DFT results

1. Na2Mg(SO3)2·2H2O (P-1, triclinic): r²SCAN+rVV10 bulk modulus 34 GPa
2. Cd2ZnTe2Se (Cmc21): r²SCAN+rVV10 bulk modulus 49 GPa
3. BeS (P42/mnm): r2SCAN bulk modulus 90 GPa [experiment: BeS (F-43m): bulk modulus = 105 GPa]
4. Cr4InGaN2 (P-6m2, hexagonal): r2SCAN bulk modulus 138 GPa
5. Sr2CuTaO6 (C2/m, monoclinic): r2SCAN bulk modulus 117 GPa
6. ScNb4C4 (I4/m, tetragonal): r2SCAN bulk modulus 225 GPa
7. Hf5O2N5 (C2/m, monoclinic): r2SCAN bulk modulus 255 GPa
8. Ni2RhPdGe2 (P4mm, tetragonal): r2SCAN bulk modulus 196 GPa
9. Ca2Rh3Ga (R-3m): r2SCAN bulk modulus 119 GPa
10. MgPdSn3 (C2/m, monoclinic): r2SCAN bulk modulus 65 GPa
11. K2Pb2O3 (I213, cubic): r2SCAN bulk modulus 24 GPa
12. Ca2AlNbO6 (P21/c): r2SCAN bulk modulus 189 GPa